First-principles data

Q: What does DFT (r2SCAN) give for InGaAlP3 (Imm2) (+3% biaxial strain in the (001) plane, other dimensions held)?
A: The hole mass (harmonic mean over directions) is 0.252 m_e.

Task: estimate the DFT-PBEsol result for SiO2 (Cc) (+2.4% shear strain between [100] and [010]) (remark: doubtful).
Answer: hole mass (harmonic mean over directions) 3.008 m_e

Task: estimate the WC result for GeSi7C8 (P3m1).
Answer: hole mass (harmonic mean over directions) 0.628 m_e

Task: estimate the DFT-PBEsol result for Lu2CH2 (I-4m2).
Answer: hole mass (harmonic mean over directions) 0.469 m_e

Q: What does DFT-PBEsol give for Pb2ZrSnO6 (Amm2) (+1% biaxial strain in the (001) plane) (remark: doubtful)?
A: The hole mass (harmonic mean over directions) is 0.662 m_e.

Q: What does PBE+D3 give for orthorhombic ZnSiN2 (Pna21) (-3% uniaxial strain along [001], other dimensions held)?
A: The hole mass (harmonic mean over directions) is 1.062 m_e, the energy relative to the unstrained cell is 12.19 meV/atom and the uniaxial stress, positive in tension is -12.87 GPa.

Task: estimate the GLLB-SC result for BaSrHf2O6 (P4/mmm) (+4.5% shear strain between [001] and [110]) (remark: doubtful).
Answer: hole mass (harmonic mean over directions) 1.729 m_e

Q: What does GFN1-xTB (tight binding) give for WMo3S4Se4 (Pm) (-2% biaxial strain in the (001) plane) (remark: doubtful: it relaxed to a cell whose proportions differ from the given one's by over 8%)?
A: The hole mass (harmonic mean over directions) is 1.261 m_e, the energy relative to the unstrained cell is 8.642 meV/atom and the mean in-plane stress, positive in tension is -3.847 GPa.

Q: What does r²SCAN+D3(BJ) give for SnSi2C3 (P3m1)?
A: The hole mass (harmonic mean over directions) is 0.492 m_e.

Task: estimate the TPSS result for cotunnite-type SrH2 (Pnma) (-2.4% biaxial strain in the (001) plane).
Answer: hole mass (harmonic mean over directions) 3.006 m_e

Q: What does DFT-PBE give for Ca2ZrHfO6 (Fm-3m) (on the lattice of Sr2ZrHfO6)?
A: The hole mass (harmonic mean over directions) is 1.278 m_e.

Q: What does DFT (LDA) give for 2H-PbI2 (-1.2% biaxial strain in the (0001) plane)?
A: The hole mass (harmonic mean over directions) is 0.564 m_e.

Q: What does DFT-PBEsol give for Sn3Ge3N8 (R-3m) (+2.25% biaxial strain in the (0001) plane, other dimensions held) (remark: doubtful)?
A: The hole mass (harmonic mean over directions) is 1.123 m_e.

Q: What does PBE+D3(BJ) give for BiSeI (Pnma) (+0.8% uniaxial strain along [010]) (remark: doubtful)?
A: The hole mass (harmonic mean over directions) is 0.735 m_e.

Task: estimate the DFT-PBE result for HfSnTe4 (I-4).
Answer: hole mass (harmonic mean over directions) 0.497 m_e

Task: estimate the mBJ result for θ-Al2O3 (-1% uniaxial strain along [001]).
Answer: hole mass (harmonic mean over directions) 3.917 m_e